Simulation summary

NbTaHf2Si2 in Pma2, No. 28, (2,2) superlattice / r2SCAN+SOC / DOS within ~0.4 eV of E_F: 0.503 states/eV per atom
CuIr2Co2Fe3 in P4/mmm, No. 123, (2,2) superlattice / MS-B86bl / DOS within ~0.4 eV of E_F: 0.755 states/eV per atom / spin polarisation in the vicinity of the Fermi level: -1.61 % / max. atomic spin moment m_s: 2.993 μB
CoNiGa2 in P4/mmm, 2 + 2 superlattice / hybrid DFT (HSE06) / DOS within ~0.4 eV of E_F: 0.270 states/eV per atom
VGe2 in I4/mmm, No. 139 / hybrid DFT (HSE06) / DOS within ~0.4 eV of E_F: 0.336 states/eV per atom
BiGaInAs in Pmm2, No. 25, (1,1) superlattice / DFT (r2SCAN) / DOS within ~0.4 eV of E_F: 0.082 states/eV per atom
GaRuSc in Imma, No. 74 / DFT (r2SCAN) / DOS within ~0.4 eV of E_F: 0.696 states/eV per atom
W2SiGe3 in Amm2, No. 38 / DFT-LDA / DOS within ~0.4 eV of E_F: 0.240 states/eV per atom
Ru4SiGe in Pmc21, No. 26, (1,1) superlattice / DFT (r2SCAN) / DOS within ~0.4 eV of E_F: 0.790 states/eV per atom
HfIn3 in I4/mmm / DFT (r2SCAN) / DOS within ~0.4 eV of E_F: 0.298 states/eV per atom
SnTi6GeN2 in Amm2, No. 38, (1,1) superlattice / r2SCAN+SOC / DOS within ~0.4 eV of E_F: 0.587 states/eV per atom
Co4Pt2Al3Ga3 in Pmmm, 1 + 1 superlattice / r2SCAN-L / DOS within ~0.4 eV of E_F: 0.399 states/eV per atom
Ti2SiGe in Pmc21, No. 26, (1,1) superlattice / DFT-LDA / DOS within ~0.4 eV of E_F: 0.429 states/eV per atom
CuPdHf4 in Cmmm, No. 65 / DFT (r2SCAN) / DOS within ~0.4 eV of E_F: 0.599 states/eV per atom
W2B3 in Cmcm, No. 63 / DFT (r2SCAN) / DOS within ~0.4 eV of E_F: 0.369 states/eV per atom
Fe3MnZr2Hf2 in P4mm, No. 99, (2,2) superlattice / DFT (PBEsol) (remark: doubtful: the average over energy may be far from the value at the Fermi level itself, and can even change the other way) / DOS within ~0.4 eV of E_F: 0.719 states/eV per atom
YCaSeS in P4/mmm, No. 123, (3,3) superlattice / DFT (PBEsol) / DOS within ~0.4 eV of E_F: 0.300 states/eV per atom